GeSi7 (R3) | r²SCAN (remark: without LO-TO splitting) | highest phonon wavenumber at q = 0 (without LO–TO splitting): 449 cm-1
Al2MoVN4 (No. 156) | MACE-MPA-0 (machine-learned potential) (remark: without LO-TO splitting) | highest phonon wavenumber at q = 0 (without LO–TO splitting): 658 cm-1
TaRuIrCu (No. 47) | SevenNet-l3i5 (machine-learned potential) (remark: doubtful: it relaxed to a cell whose proportions differ from the given one's by over 8%; without LO-TO splitting) | highest phonon wavenumber at q = 0 (without LO–TO splitting): 194 cm-1
La2RuPd (No. 38) | PBEsol (remark: without LO-TO splitting) | highest phonon wavenumber at q = 0 (without LO–TO splitting): 153 cm-1
La2ZrScGe2 (No. 71), under 8 GPa pressure | r²SCAN (remark: without LO-TO splitting) | highest phonon wavenumber at q = 0 (without LO–TO splitting): 268 cm-1
RbYTe2 (No. 164) | MACE-MPA-0 (machine-learned potential) (remark: without LO-TO splitting) | highest phonon wavenumber at q = 0 (without LO–TO splitting): 167 cm-1
SrAl2S4 (I422) | r²SCAN+D3(BJ) (remark: without LO-TO splitting) | highest phonon wavenumber at q = 0 (without LO–TO splitting): 523 cm-1
Sc2In2AlN5 (C2/m) | PBEsol (remark: without LO-TO splitting) | highest phonon wavenumber at q = 0 (without LO–TO splitting): 625 cm-1